DFT results

orthorhombic-I hafnia was studied in DFT (r2SCAN), where its calculated density equals 10.55 g cm⁻³, its energy relative to competing phases equals 15 meV atom⁻¹ and its cohesive energy per atom equals 7.80 eV/atom. Experiment gives HfO2 (monoclinic, P21/c) a cohesive energy of 7.6959 eV per atom (0 K). Experiment gives HfO2 (phase not stated) a density of 10.01 g/cm³.
Within vdW-DF-cx, platinum(IV) sulfide (P-3m1) is found to have a calculated density of 8.17 g cm⁻³ and an energy relative to competing phases of -105 meV atom⁻¹. When PtS2 (P-3m1) is measured, the density is 7.85 g/cm³ (300 K).
TiTaC2 (P4/mmm) was studied in DFT (r2SCAN), where its volume equals 10.7 Å³/atom.
Na3Li2SrNbNiAs4 (P1, No. 1) was studied in DFT (r2SCAN), where its computed E<sub>gap</sub> equals 0.56 eV.
MgHf<sub>2</sub>CoNi<sub>2</sub>Sb<sub>3</sub> (P3m1) was studied in DFT (r2SCAN), where its B<sub>0</sub> equals 124 GPa.
Within Boltzmann equation in r2SCAN, tungsten(VI) oxide (P6) (temperature: 300) is found to have an average lattice thermal conductivity at room temperature from the Boltzmann transport equation with r2SCAN of 3.78 W m-1 K-1, a lowest directional κ<sub>L</sub> at room temperature (r2SCAN, phonon BTE) of 1.94 W m-1 K-1, a highest-to-lowest directional ratio of lattice thermal conductivity κ<sub>l</sub> at room temperature obtained by solving the BTE with r2SCAN force constants of 3.83, a r2SCAN Boltzmann-equation mean phonon linewidth relative to frequency at room temperature of 2.66 % and a fraction of the phonon thermal conductivity carried by interband tunneling at room temperature (r2SCAN BTE) of 21.48 %.
Th<sub>3</sub>PaC<sub>4</sub> (Fmm2) was studied in DFT (r2SCAN), where its B<sub>0</sub> equals 141 GPa.
The (010) surface of Cs2TlSb3As4 (P212121) was studied in r2SCAN+rVV10 (remark: perhaps lowered by a distortion), where its surface energy per unit area equals 0.21 J/m².
BeGa<sub>2</sub>O<sub>4</sub> (Pnma) was studied in HSEsol, where its computed E<sub>gap</sub> equals 4.95 eV.
Within evGW0, GePN3 (Cc) is found to have a computed E<sub>gap</sub> of 6.18 eV.
Within DFT (r2SCAN), a (301)-oriented Mo<sub>2</sub>MnB<sub>2</sub> surface (P4/mbm) is found to have a workfunction of 4.39 eV.
Na2Ta3S6 (R32) was studied in anisotropic Eliashberg theory in r2SCAN, where its anisotropic Eliashberg T<sub>c</sub> (r2SCAN) equals 1.1 K.
Within DFT (r2SCAN), CaMg<sub>5</sub>Ta<sub>2</sub>O<sub>2</sub>N<sub>6</sub> (Imm2) is found to have a static k value of 88.5.
Within strained cells' stresses (r2SCAN+rVV10), NaSrHgBi (F-43m) (temperature: 300, bands: hse06, carriers: holes, doping: 19) is found to have a longitudinal elastic stiffness given to AMSET of 54 GPa.
Within MPB, on r2SCAN with the gap of HSE06, MgGa<sub>2</sub>SnO<sub>6</sub> (R3) is found to have a shortest wavelength with anomalous dispersion in a waveguide of 599 nm.
Within DFT (r2SCAN), VRuIr<sub>6</sub> (P4<sub>3</sub>32) is found to have a formation energy of -0.20 eV/atom.
Within DFT-PBEsol, HfTaCAs (P-6m2) is found to have a volume of 14.6 Å³/atom.
K<sub>5</sub>CaGeO<sub>4</sub>(PO<sub>4</sub>) (P2<sub>1</sub>) was studied in hybrid DFT (HSE06), where its computed E<sub>g</sub> (direct) equals 5.04 eV, its calculated density equals 2.87 g cm⁻³ and its energy relative to competing phases equals 49 meV atom⁻¹.
Mg<sub>3</sub>CdSb<sub>4</sub> (P2<sub>1</sub>) (temperature: 300, bands: hse06, carriers: electrons, doping: 19) was studied in perturbation theory (r2SCAN), where its ε<sub>∞</sub> used in AMSET equals 13.8.
TiVSiO<sub>6</sub> (P4<sub>2</sub>nm) was studied in r2SCAN+U, where its energy of the lowest non-ferromagnetic order relative to the ferromagnetic state equals -2 meV per magnetic atom.
Within DFT (r2SCAN), Ga<sub>4</sub>GeAs<sub>3</sub> (P-43m) is found to have a net magnetization of 0.00 μ_B/atom.
Within DFT (r2SCAN), HoOsB<sub>2</sub> (Pnma) is found to have a volume of 12.3 Å³/atom.
Within r2SCAN+rVV10, W<sub>2</sub>Si<sub>3</sub>As<sub>3</sub>SeS<sub>3</sub> (P-6) is found to have a volume of 21.5 Å³/atom.
Within G0W0@r2SCAN, AlC<sub>2</sub>P (I-42d) (start: r²SCAN) is found to have a lowest direct E<sub>g</sub>^QP (G0W0 from r2SCAN) of 2.43 eV and a ΔE<sub>g</sub> (direct minus fundamental, G0W0 from r²SCAN) of 0.00 eV.